Computed values

Task: estimate the PET-OMat-S (machine-learned potential) result for a neutral scandium monovacancy (V_Sc) (site 1 of 4) in Sc8N5 (No. 166) (52-atom host supercell, Sc-rich regime).
Answer: defect formation enthalpy ΔHf 2.97 eV

Task: estimate the r²SCAN result for MgLaCu2Al(100) (No. 119) (t_film = 8.3 Å).
Answer: average distance from each atom to its closest neighbor 2.610 Å, z_max − z_min of the slab's atomic positions 6.389 Å and minimum nearest-neighbour distance 2.430 Å

Task: estimate the GGA-PBEsol result for the (11-20) surface of MgHg3ZnTe5 (R3m) (9.1 Å film).
Answer: electron affinity (EA) 4.07 eV

Task: estimate the HSE result for In4GaAs5 (I-4) (remark: doubtful: it includes the strain energy of another functional's geometry).
Answer: formation energy -0.38 eV per atom